Simulation summary

According to HSE06, Er2BiN2 (I4/mmm) has a density of states within about 0.2 eV of the Fermi level of 0.382 states/eV per atom, a spin polarisation near the Fermi level of -1.69 % and a largest spin moment on one atom of 2.976 μB. According to mBEEF, TaN (Pm-3m) (on the lattice of WN) has a density of states within about 0.2 eV of the Fermi level of 0.651 states/eV per atom. According to HSE12s, VCrB2 (Amm2) (5 GPa) has a density of states within about 0.2 eV of the Fermi level of 0.317 states/eV per atom and a mean Fermi velocity of 5.153 10⁵ m/s. At the r2SCAN level, Ru3Ga (Fm-3m) shows a density of states within about 0.2 eV of the Fermi level of 0.902 states/eV per atom, a mean Fermi velocity of 2.596 10⁵ m/s, a spin polarisation near the Fermi level of 39.27 % and a largest spin moment on one atom of 1.710 μB. According to optB88-vdW, Mn2CoMoO6 (R3) (remark: doubtful) has a density of states within about 0.2 eV of the Fermi level of 0.341 states/eV per atom, a spin polarisation near the Fermi level of -61.46 % and a largest spin moment on one atom of 2.178 μB. According to SG4, NbSnS2Se2 (P-3m1) has a density of states within about 0.2 eV of the Fermi level of 0.373 states/eV per atom. According to HISS, MgRh2In (Fm-3m) has a density of states within about 0.2 eV of the Fermi level of 0.240 states/eV per atom. At the vdW-DF-cx level, HfZrSi2As2 (P4mm) (on the lattice of HfZrGe2As2) (remark: doubtful) shows a density of states within about 0.2 eV of the Fermi level of 0.362 states/eV per atom. At the r2SCAN+D3(BJ)-ATM+SOC level, RhCu2In (P4/mmm) (+2.4% strain applied along the [001] axis) shows a density of states within about 0.2 eV of the Fermi level of 0.217 states/eV per atom, a mean Fermi velocity of 7.238 10⁵ m/s, an energy relative to the unstrained cell of 3.472 meV/atom and a uniaxial stress, positive in tension of 3.334 GPa. According to LDA+SOC, ScTiRe4 (F-43m) (in the unit cell of ScTiMn4) has a density of states within about 0.2 eV of the Fermi level of 0.737 states/eV per atom. At the PBEsol level, Zr4W (I4/m) (in the unit cell of Ti4W) shows a density of states within about 0.2 eV of the Fermi level of 1.078 states/eV per atom. According to PBEsol, TiAlCo4 (F-43m) (remark: doubtful: two programs disagree under PBEsol) has a density of states within about 0.2 eV of the Fermi level of 1.290 states/eV per atom and a largest spin moment on one atom of 0.487 μB.